Simulation summary

Within r²SCAN+rVV10, SiH2I2 on anatase TiO2(101) with a fluorinated surface of 5.2 terminal F and 5.2 bridging F per nm² (coverage 0.86 per nm², reacted: split into SiH2FI (with F from the surface, unbound) and I (on Ti), 1 I-Si bond opened) (remark: not checked against measurements; other products may be lower) is found to have a reactive adsorption energy from the gas (negative if exothermic) of -0.69 eV.
Within r²SCAN+rVV10, tBuOH adsorbed on bare monoclinic ZrO2(-111) (coverage 0.75 per nm², reacted: split into C4H9O (on Zr) and H (on O), 1 O-H bond opened) (remark: other products may be lower) is found to have a reactive adsorption energy from the gas (negative if exothermic) of -1.61 eV.
hexafluorobutadiene adsorbed on bare hexagonal La2O3(0001) (coverage 0.83 per nm², reacted: split into 3 × F (on La) and C4F3 (on La and O), 3 C-F bonds opened) was studied in rev-vdW-DF2//r²SCAN+rVV10 (remark: not checked against measurements; other products may be lower), where its reactive adsorption energy from the gas (negative if exothermic) equals -4.94 eV.
Within ωB97M-V//r²SCAN+rVV10, GaMe3 adsorbed on GaN(10-10), with one F on each top Ga and one H on each top N (coverage 1.01 per nm², reacted: split into GaC2H6F (with F from the surface, on F) and CH3 (on Ga), 1 Ga-C bond opened) (remark: not checked against measurements; other products may be lower) is found to have a reactive adsorption energy from the gas (negative if exothermic) of -1.80 eV.
Within RPBE-D3//r²SCAN+rVV10, SiF4 adsorbed at the bare (0001) face of β-Si3N4 (coverage 0.67 per nm², reacted: split into SiF3 (on N and Si) and F (on Si), 1 Si-F bond opened) (remark: not checked against measurements; the surface is metastable, as it has a lower form; other products may be lower) is found to have a reactive adsorption energy from the gas (negative if exothermic) of -3.32 eV.
Within r²SCAN+rVV10, SiH2Cl2 adsorbed on hydroxylated α-Al2O3(0001), with 5.1 terminal OH and 5.1 bridging OH per nm² (coverage 0.73 per nm², reacted: split into SiOH3Cl (with OH from the surface, unbound) and Cl (on Al), 1 Si-Cl bond opened) (remark: not checked against measurements; other products may be lower) is found to have a reactive adsorption energy from the gas (negative if exothermic) of -1.27 eV.
Within RPBE-D3//r²SCAN+rVV10, Si2H6 adsorbed on bare wurtzite ZnO(10-10) (coverage 0.75 per nm², reacted: split into Si2H4 (on O and Zn) and 2 × H (on Zn), 2 Si-H bonds opened) (remark: not checked against measurements; other products may be lower) is found to have a reactive adsorption energy from the gas (negative if exothermic) of -2.42 eV.
Within RPBE-D3//r²SCAN+rVV10, NH2 on α-cristobalite SiO2(101) with 4.9 Cl/nm² (coverage 0.61 per nm², reacted: its N on 1 Si, Cl came loose from the slab, and in the surface 1 Si-Cl bond opened) (remark: not checked against measurements; other products may be lower) is found to have a reactive adsorption energy from the gas (negative if exothermic) of -0.76 eV.
Within HSE06-D3//r²SCAN+rVV10, HBr on clean NiO(100) (coverage 0.73 per nm², reacted: split into Br (on Ni) and H (on O), 1 Br-H bond opened) (remark: not checked against measurements; no Hubbard U) is found to have a reactive adsorption energy from the gas (negative if exothermic) of -1.54 eV.
F2 on bare tetragonal rutile SnO2(110) (coverage 0.78 per nm², reacted: split into 2 × F (on Sn), 1 F-F bond opened) was studied in HSE06-D3//r²SCAN+rVV10 (remark: not checked against measurements; depends on the slab's thickness), where its reactive adsorption energy from the gas (negative if exothermic) equals -4.16 eV.
Within r²SCAN+rVV10, O3 on the bare Ge(111) (2×2) adatom–rest-atom surface (coverage 0.60 per nm², reacted: split into O2 (on Ge) and O (on Ge), 1 O-O bond opened) (remark: this method missed its lab check; other products may be lower) is found to have a reactive adsorption energy from the gas (negative if exothermic) of -6.47 eV.
Within rev-vdW-DF2//r²SCAN+rVV10, HBr on clean tetragonal SrTiO3(001) with an outermost TiO2 layer (coverage 0.83 per nm², reacted: split into Br (on Ti) and H (on O), 1 Br-H bond opened) (remark: not checked against measurements; the real surface's reconstruction is left out; other products may be lower) is found to have a reactive adsorption energy from the gas (negative if exothermic) of -1.75 eV.